[transition-state theory on r2SCAN+rVV10] a single Mo adatom on two layers of pseudomorphic Cu on Ru(0001) (remark: not checked against measurements; a lower site may have been missed; the adatom is metastable, as it's lower once it enters or rearranges the surface; a lower route may have been missed; functionals disagree on its spin; the added element's arrangement is assumed; the prefactor is assumed, and may be tenfold off): adatom-surface atom exchange rate per path at 25 °C = 100000 s⁻¹, adatom-surface atom exchange rate per path at 100 °C = 3.4e+06 s⁻¹, adatom-surface atom exchange rate per path at 250 °C = 1.9e+08 s⁻¹, adatom-surface atom exchange rate per path at 400 °C = 1.7e+09 s⁻¹
[r2SCAN meta-GGA] a-InGaO (In:Ga = 3:1), O atom (bonded to 4 In; 2.93 Å from the defect) at an O vacancy holding one H (charge +1; as H on metal; the missing O was bonded to 4 In; nearest metals In at 2.0 Å, In at 2.4 Å, In at 2.5 Å, In at 2.6 Å and In at 3.2 Å) (remark: not checked against measurements; a learned potential made the glass; without the cell's charged background, about 0.2 eV higher per unit of positive charge; with the core hole its sign may differ): initial-state O 1s binding energy relative to the average for oxygen in the defect-free film = 0.04 eV, O 1s binding energy shift in the initial-state approximation, relative to the same atom without the defect = 0.13 eV
[LAK + Landauer transport] Σ75 52.2° asymmetric (3 -4 0)/(2 -11 10) GB in fcc Ir with segregated C, lowest-energy configuration from the search, coverage 3.61 nm⁻² (remark: the same calculation in r2SCAN missed its lab check on pure metals' clean boundaries): excess specific resistance relative to the clean boundary = 0.081 fΩ m², specific resistance = 0.697 fΩ m², average electron reflection coefficient, incident from the (3 -4 0) grain = 58.5 %, average electron reflection coefficient, incident from the (2 -11 10) grain = 57.8 %, Landauer–Büttiker conductance per unit area = 0.8334 ×10¹⁵ S/m²
[PBEsol ΔSCF on HSE06 geometries] SiO2/Si3N4, N atom (bonded to 3 Si at 1.70 to 1.71 Å; 2.3 Å into the amorphous Si3N4 from the interface) in a stack (remark: atoms' shifts narrowly missed their lab check; one small model of the interface): N 1s binding energy shift relative to the average inside the amorphous Si3N4 = 0.12 eV, initial-state shift ΔE_B of the N 1s level relative to its mean in the interior of the amorphous Si3N4 = -0.15 eV, final-state contribution to the N 1s core-level shift relative to the mean line inside the amorphous Si3N4 = 0.27 eV
[r2SCAN meta-GGA] Ag (silver) (Fm-3m), Mn solute atom at an Ag lattice site, coherent TB on (111), (remark: this method missed its lab check): change in fault energy per 1% of sites, estimated for a dilute random solid solution = 0.0 mJ/m²
[rev-vdW-DF2//r2SCAN+rVV10] amorphous Al2O3 with 7.2 F per nm², reaction Al* + 3 F* + 3 Ga(NMe2)3(g) → Al vacancy + Al(NMe2)3(g) + 3 GaF(NMe2)2(g) at a top Al atom (originally bonded to 2 O and 2 F), 1.11 nm² cell (remark: r2SCAN+rVV10 missed its lab check on which materials etch; one patch of a glass that a learned potential made; the surface is metastable, as it has a lower form): net reaction energy per atom removed = 3.70 eV
[PBEsol on r2SCAN geometries] W (tungsten) (Im-3m), V replacing W at the peak of the γ-surface path for a 1/2[1-11] displacement on (110) (remark: not checked against measurements): segregation energy at the site closest to the fault plane (negative = bound) = 0.068 eV, segregation energy at the lowest-energy site near the fault (negative = bound) = 0.024 eV
[CCSD(T)//ωB97X-D3(BJ)] gas-phase dissociative ionization e⁻ + GaMe(OH)2 → Ga(OH)2⁺ + CH3 + 2 e⁻ (remark: not checked against measurements): 0 K thermochemical threshold energy = 11.06 eV
[r2SCAN+rVV10] one Fe atom on unsupported monolayer hexagonal BN containing a Stone-Wales defect, deposited from above, final relaxed position (remark: the atom heals the defect): QTAIM charge of Fe = 0.84 e, Hirshfeld spin population of Fe, N↑ − N↓ = 2.04 Bohr magnetons, M_tot = 2 Bohr magnetons, shortest iron–nitrogen distance = 1.77 Å
[r2SCAN+rVV10] hydroxylated wurtzite ZnO(0001) (5.6 bridging OH/nm²) following adsorption of 7.4 HCl/nm², surface area of 1.08 nm² per cell (remark: a rebuilt layer, which a real surface needn't reach; from a provisional projection; the polar slab has an unscreened field): average Zn-O back-bond ICOHP before surface modification (bonds that stay intact, surface Zn that receives 1 added Cl) = -1.85 eV, final-state average ICOHP of the unbroken back bonds to O of surface Zn atoms having 1 added Cl neighbours = -1.71 eV
[r2SCAN + SOC] Ca2Os3B5 (C2), r2SCAN-optimized geometry with lattice parameters b < c < a: product of bulk resistivity and electron mean free path ρ_0λ (constant λ, conductivity averaged over directions) = 26.3 ×10⁻¹⁶ Ω m²
[rev-vdW-DF2] decomposition of adsorbed Ti(CH3)2 to adsorbed Ti(CH2)(CH3) and adsorbed H on silicon-terminated TiSi(210) (indexed with b < c < a) (remark: this method missed its lab check): reaction barrier measured from the adsorbed reactant = 1.05 eV